When WSeTe in Cmc2$_{1}$ is calculated with r2SCAN+rVV10 (remark: doubtful: it includes the strain energy of another functional's geometry), the ΔE relative to the Pnnm configuration is 15.28 meV/atom.